The reaction SiH3Cl → SiH3* + Cl* on amorphous HfO2 with 6.7 OH per nm² (1.19 nm² cell, gas at 10 Pa) was studied in transition-state theory on HSE06-D3(BJ)//r²SCAN+rVV10 (remark: r2SCAN+rVV10 missed its lab check on sticking probabilities; a lower path may exist; an adduct forms first, over the path's highest saddle; one patch of a glass that a learned potential made; other bonds change too; the product can fall back, so it assumes a further step that takes 1 s), where its log10 of the net rate per site in s⁻¹, ignoring competing reactions (150 °C) equals 4.4, its log10 of the net rate per site in s⁻¹, ignoring competing reactions (250 °C) equals 2.2, its log10 of the net rate per site in s⁻¹, ignoring competing reactions (350 °C) equals -0.2 and its log10 of the net rate per site in s⁻¹, ignoring competing reactions (450 °C) equals -1.9. The reaction Hf(NO3)4 → HfN4O12* (with its ring open) at a full inhibitor layer of acetic acid (bound by AcOH → C2H3O2* + ½ H2; 7.4 per nm²) on bare W(110) (1.48 nm² cell, gas at 10 Pa) was studied in transition-state theory on rev-vdW-DF2//r²SCAN+rVV10 (remark: not checked against measurements; from a constrained structure, not a true saddle; its electronic state is in doubt; other bonds change too; the adsorbed precursor is ionized, so this holds only at about one per cell; the inhibitors move aside, over an unknown barrier; the top may be a constrained point on the way into the layer; with estimated vibrations), where its log10 of the net rate per site in s⁻¹, ignoring competing reactions (150 °C) equals -14.3, its log10 of the net rate per site in s⁻¹, ignoring competing reactions (250 °C) equals -12.1 and its log10 of the net rate per site in s⁻¹, ignoring competing reactions (350 °C) equals -10.6. The reaction O-H* + RuCpEt(CO)2 → O-Ru(C5H5)(CO)2* + C2H6 (RuCpEt(CO)2 = dicarbonyl(cyclopentadienyl)(ethyl)ruthenium) at a full inhibitor layer of acetic acid (bound by AcOH + OH* → C2H3O2* + H2O; 3.4 per nm²) on non-crystalline SiO₂ with 4.1 surface OH groups per square nanometer (in-plane cell area 1.45 nm²) was studied in HSE06-D3(BJ)//r²SCAN+rVV10 (remark: not checked against measurements; a spectator ligand has slipped on or left its metal; one patch of a glass that a learned potential made; the slab has a lower form), where its reaction energy (from the separated reactants to the adsorbed products) equals 0.73 eV. MoCl5 adsorbed on a full inhibitor layer of aniline (bound by aniline → C6H6N* + ½ H2; 3.3 per nm²), less one molecule per cell, on clean (101̄0) surface of ruthenium (in-plane cell area 0.92 nm²) was studied in transition-state theory on optB88-vdW//r²SCAN+rVV10 (remark: not checked against measurements; its electronic state is in doubt; r2SCAN+rVV10's magnetism here may be an artefact; with estimated vibrations), where its Arrhenius activation energy of molecular desorption (400 °C) equals 2.89 eV, its log10 of the rate constant of molecular desorption in s⁻¹ (250 °C) equals -9.1, its log10 of the rate constant of molecular desorption in s⁻¹ (400 °C) equals -2.8 and its log10 of the rate constant of molecular desorption in s⁻¹ (550 °C) equals 1.1. Within transition-state theory on optB88-vdW//r²SCAN+rVV10, the reaction Ru(tmm)(CO)3 → Ru(CO)3* + tmm* (Ru(tmm)(CO)3 = tricarbonyl(trimethylenemethane)ruthenium) on bare Cu(110) (1.08 nm² cell, gas at 10 Pa) (remark: r2SCAN+rVV10 missed its lab check on sticking probabilities; a higher saddle may lie on the way; crowded by its periodic images; the adsorbed molecule has a nearly broken bond; the product can fall back, so it assumes a further step that takes 1 s) is found to have a log10 of the net rate per site in s⁻¹, ignoring competing reactions (150 °C) of 4.1, a log10 of the net rate per site in s⁻¹, ignoring competing reactions (250 °C) of 3.8, a log10 of the net rate per site in s⁻¹, ignoring competing reactions (350 °C) of 3.4 and a log10 of the net rate per site in s⁻¹, ignoring competing reactions (450 °C) of 2.8. Dicarbonyl(methylcyclopentadienyl)(nitrosyl)molybdenum adsorbed on amorphous MoO3 with 4.1 OH per nm² (a model of molybdenum's native oxide) (1.46 nm² cell) was studied in r²SCAN+rVV10 (remark: not checked against measurements; one patch of a glass that a learned potential made), where its molecular adsorption energy (negative if bound) equals -1.12 eV. The reaction O-H* + Ru(C6H6)(chd) → O-Ru(C6H6)(chd·H)* (Ru(C6H6)(chd) = (benzene)(1,3-cyclohexadiene)ruthenium) on monoclinic ZrO₂(1̄11), hydroxylated (4.5 bridging OH per nm²) (surface cell area 1.33 nm², p = 10 Pa) was studied in transition-state theory on HSE06-D3(BJ)//r²SCAN+rVV10 (remark: r2SCAN+rVV10 missed its lab check on sticking probabilities; a lower path may exist; the product can fall back, so it assumes a further step that takes 1 s; the saddle may be that of another motion; with estimated vibrations), where its log10 of the net rate per site in s⁻¹, ignoring competing reactions (150 °C) equals -14.4, its log10 of the net rate per site in s⁻¹, ignoring competing reactions (250 °C) equals -14.5, its log10 of the net rate per site in s⁻¹, ignoring competing reactions (350 °C) equals -14.6 and its log10 of the net rate per site in s⁻¹, ignoring competing reactions (450 °C) equals -14.7. The reaction O-H* + MoO2(acac)2 → O-MoO2(acac)* + Hacac (MoO2(acac)2 = bis(acetylacetonato)dioxomolybdenum) at a full inhibitor layer of acetylacetone (enol) (bound by Hacac + OH* → C5H7O2* + H2O; 3.6 per nm²), less one molecule per cell, on non-crystalline Al₂O₃ with 7.2 surface OH groups per square nanometer (surface cell area 1.11 nm², p = 10 Pa) was studied in transition-state theory on ωB97M-V//r²SCAN+rVV10 (remark: not checked against measurements; from a constrained structure, not a true saddle; one patch of a glass that a learned potential made; the inhibitors move aside, over an unknown barrier; the slab has a lower form; the top may be a constrained point on the way into the layer; with estimated vibrations), where its log10 of the reverse rate constant in s⁻¹ (250 °C) equals 7.7 and its log10 of the reaction probability per collision (250 °C) equals -8.1. Within transition-state theory on rev-vdW-DF2//r²SCAN+rVV10, the reaction [C4H9S]* + HfCl4 → Cl* + [C4H9S]HfCl3* at a full inhibitor layer of butanethiol (bound by BuSH → C4H9S* + ½ H2; 5.0 per nm²), less one molecule per cell, on Mo(110) with a (2×1) array of threefold-coordinated O adatoms at a coverage of 0.5 ML (surface cell area 1.82 nm², p = 10 Pa) (remark: not checked against measurements; from a constrained structure, not a true saddle; the reference layer relaxed to a lower form; the top may be a constrained point on the way into the layer; with estimated vibrations) is found to have a Arrhenius activation energy of the reaction from the adsorbed state (250 °C) of 0.40 eV, a log10 of the rate constant of the reaction from the adsorbed state in s⁻¹ (250 °C) of 8.2, a log10 of the reverse rate constant in s⁻¹ (250 °C) of 0.9 and a log10 of the forward rate per site in s⁻¹, ignoring the reverse reaction (250 °C) of -1.5. The reaction Ru(C5H5)(CO)2* + H2 → RuH(C5H5)(CO)2* + H* (with that H on an atom that held the fragment) on β-Si3N4(0001) with 6.0 OH and 6.0 NH per nm², carrying the product of O-H* + RuCpEt(CO)2 → O-Ru(C5H5)(CO)2* + C2H6 (1.50 nm² cell) was studied in r²SCAN+rVV10 (remark: the slab has a lower form), where its Bader charge of the reacting O atom at the transition state equals -1.56 e and its Bader charge of the reacting Ru atom at the transition state equals 0.97 e. MoCl5 adsorbed on a full inhibitor layer of (dimethylamino)trimethylsilane (bound by SiMe3(NMe2) + H* → SiC3H9* + C2H7N; 2.3 per nm²), less one molecule per cell, on rutile SnO₂(110) terminated by 4.7 terminal and 4.7 bridging OH groups per nm² (in-plane cell area 1.29 nm²) was studied in transition-state theory on HSE06-D3(BJ)//r²SCAN+rVV10 (remark: not checked against measurements; sensitive to the slab's thickness; with estimated vibrations), where its Arrhenius activation energy of molecular desorption (400 °C) equals 1.59 eV, its log10 of the rate constant of molecular desorption in s⁻¹ (250 °C) equals 2.2, its log10 of the rate constant of molecular desorption in s⁻¹ (400 °C) equals 5.7 and its log10 of the rate constant of molecular desorption in s⁻¹ (550 °C) equals 7.8. The reaction O-[C3H9Si]* + Ru(EtCp)2 → O-Ru(EtCp)* + [C3H9Si]EtCp (Ru(EtCp)2 = bis(ethylcyclopentadienyl)ruthenium) at a full inhibitor layer of (dimethylamino)trimethylsilane (bound by SiMe3(NMe2) + H* → SiC3H9* + C2H7N; 2.8 per nm²), less one molecule per cell, on wurtzite-type CoO(0001) surface with a bridging OH coverage of 5.7 nm⁻² (model of the native oxide of Co) (in-plane cell area 1.40 nm²) was studied in rev-vdW-DF2//r²SCAN+rVV10 (remark: not checked against measurements; a higher saddle may lie on the way; from a constrained structure, not a true saddle; this method nearly closes the oxide's gap), where its transition-state energy (relative to the separated reactants) equals 2.95 eV and its activation barrier (from the adsorbed state) equals 3.78 eV. The reaction MoCl5 → MoCl4* + Cl* at a full inhibitor layer of aniline (bound by aniline + OH* → C6H6N* + H2O; 3.3 per nm²) on hydroxylated hexagonal La2O3(0001), with 10.0 OH per nm² (1.20 nm² cell, gas at 10 Pa) was studied in transition-state theory on HSE06-D3(BJ)//r²SCAN+rVV10 (remark: not checked against measurements; a higher saddle may lie on the way; a surface atom is drawn up, over an unknown barrier; an unconfirmed saddle; other bonds change too; the adsorbed precursor is ionized, so this holds only at about one per cell; the inhibitors move aside, over an unknown barrier; the product can fall back, so it assumes a further step that takes 1 s; the slab has a lower form; the surface has many forms, and lower ones may exist; with estimated vibrations), where its log10 of the net rate per site in s⁻¹, ignoring competing reactions (250 °C) equals -4.3, its log10 of the net rate per site in s⁻¹, ignoring competing reactions (400 °C) equals -6.4 and its log10 of the net rate per site in s⁻¹, ignoring competing reactions (550 °C) equals -7.8. Within transition-state theory on optB88-vdW//r²SCAN+rVV10, Co(CO)3(NO) adsorbed on a full inhibitor layer of butanethiol (bound by BuSH → C4H9S* + ½ H2; 5.6 per nm²) on pristine (100) surface of TiN (surface cell area 1.78 nm², p = 10 Pa) (remark: not checked against measurements; its electronic state is in doubt; the reference layer relaxed to a lower form; with estimated vibrations) is found to have a log10 of the equilibrium fractional coverage by the intact molecule, ignoring reactions (250 °C) of -10.1. Within HSE06-D3(BJ)//r²SCAN+rVV10, the reaction MoCl5 → MoCl5* (in which the surface's Si-Si bond parts) on Si(100)-(2×1) surface with one NH₂ and one H per dimer and all NH₂ groups aligned on one side of the row (in-plane cell area 1.18 nm²) (remark: r2SCAN+rVV10 missed its lab check on barriers; its electronic state is in doubt) is found to have a transition-state energy (relative to the separated reactants) of -0.96 eV.